DFT results

Compound & Symmetry & Functional & Rigidity modulus [GPa] & Young modulus [GPa] & Transverse contraction ratio & Theoretical density [g/cc] & B [GPa] & Universal elastic anisotropy (A$_{U}$) & observed \\
\hline
monoclinic V$_{3}$O$_{2}$Te$_{4}$ & C2/m, monoclinic & r2SCAN+rVV10 & 13.9 & 36.0 & 0.29 & 5.42 & 18.0 & 8.0 & - \\
orthorhombic Ti$_{4}$CuO$_{2}$ & Cmcm, orthorhombic & DFT (r2SCAN) & 96.0 & 247 & 0.29 & 5.69 & 192 & 0.30 & - \\
triclinic Ca$_{2}$Fe$_{3}$O$_{8}$ & P$\bar{1}$, triclinic & r2SCAN+U & 43.6 & 116 & 0.33 & 3.97 & 109 & 1.5 & - \\
monoclinic Ag$_{3}$P$_{11}$ & Cm, monoclinic & DFT (r2SCAN) & 36.3 & 90.5 & 0.24 & 3.84 & 58.1 & 0.40 & density = 3.88 g/cm³ (monoclinic, X-ray density, X-ray diffraction) \\
orthorhombic TaH (tantalum monohydride) & Cccm, orthorhombic & DFT (r2SCAN) & 76.6 & 205 & 0.34 & 14.8 & 212 & 0.14 & TaH (phase not stated): density = 15.1 g/cm³ (given as specific gravity) \\
monoclinic Mg$_{2}$NiSi$_{2}$ & C2/m, monoclinic & DFT (r2SCAN) & 44.5 & 116 & 0.30 & 3.45 & 96.0 & 1.2 & - \\
RbMnVO4 & P63 & r2SCAN+U & 12.6 & 33.6 & 0.33 & 3.42 & 32.5 & 0.08 & - \\
monoclinic Rh$_{3}$PtBi$_{4}$ & P2/m, monoclinic & DFT (r2SCAN) & 40.9 & 111 & 0.35 & 12.9 & 123 & 0.37 & - \\
MgCd4O5 & I4/m & DFT (r2SCAN) & 60.0 & 159 & 0.32 & 7.44 & 149 & 0.03 & - \\
trigonal Bi$_{4}$SnSe$_{7}$ & P$\bar{3}$m1, trigonal & r2SCAN+rVV10 & 21.7 & 54.2 & 0.25 & 7.27 & 33.1 & 1.5 & Bi4SnSe7 (trigonal): density = 7.324 g/cm³ (calculated from X-ray cell) \\
monoclinic Rb$_{2}$ZrTe$_{3}$ & P2$_{1}$/c, monoclinic & r2SCAN+rVV10 & 6.7 & 17.7 & 0.32 & 4.70 & 14.3 & 3.9 & - \\
orthorhombic Ba$_{7}$Al$_{4}$Si$_{9}$ & Fmm2, orthorhombic & DFT (r2SCAN) & 33.4 & 80.8 & 0.21 & 3.90 & 46.1 & 0.04 & - \\
monoclinic Sc$_{8}$IrAu$_{2}$ & C2/m, monoclinic & DFT (r2SCAN) & 43.3 & 112 & 0.29 & 6.75 & 88.8 & 0.35 & - \\
monoclinic V$_{2}$SeS$_{3}$ & Pm, monoclinic & r2SCAN+rVV10 & 24.7 & 62.1 & 0.26 & 4.19 & 34.1 & 2.4 & - \\
Ba2NiIrGa6 & R-3m & DFT (r2SCAN) & 37.3 & 96.4 & 0.29 & 7.28 & 77.9 & 1.5 & - \\
tetragonal Ca$_{2}$IrInC & P4/mmm, tetragonal & DFT (r2SCAN) & 46.5 & 117 & 0.26 & 6.49 & 71.8 & 4.9 & - \\